First-principles data

With rev-vdW-DF2, we obtain for Al-covered Mo(321) surface (atomic Al adlayer) (1.11 nm² cell) a φ (coverage 0.9 nm⁻²) of 4.47 eV, a layer-averaged Bader charge of the adsorbates at a surface density of 0.9 nm⁻² of 0.44 e, a φ (coverage 5.4 nm⁻²) of 4.58 eV, a layer-averaged Bader charge of the adsorbates at a surface density of 5.4 nm⁻² of 0.29 e, a φ (coverage 10.8 nm⁻²) of 4.54 eV and a layer-averaged Bader charge of the adsorbates at a surface density of 10.8 nm⁻² of 0.29 e.
With rev-vdW-DF2, we obtain for the SiH adlayer on the Si-terminated TaSi₂(101̄2) surface (1.53 nm² cell) (remark: the surface itself rearranges; at best metastable in rev-vdW-DF2) a φ (coverage 13.8 nm⁻²) of 4.40 eV, a layer-averaged Bader charge of the adsorbates at a surface density of 13.8 nm⁻² of -0.09 e, a φ (coverage 14.4 nm⁻²) of 4.32 eV and a layer-averaged Bader charge of the adsorbates at a surface density of 14.4 nm⁻² of -0.09 e.
With r²SCAN+rVV10, we obtain for an inhibitor layer of aniline (bound by aniline → C6H6N* + ½ H2) on Ru(0001), with a quarter layer of O in hcp hollows (2×2) (1.76 nm² cell, 0.6 molecules per nm²) a surface work function of 4.65 eV.
With rev-vdW-DF2, we obtain for adsorbed layer of N atoms on Hf/N-terminated HfN(100) (1.03 nm² cell) (remark: the program warned about an electronic state) a φ (coverage 1.0 nm⁻²) of 3.44 eV and a layer-averaged Bader charge of the adsorbates at a surface density of 1.0 nm⁻² of -1.38 e.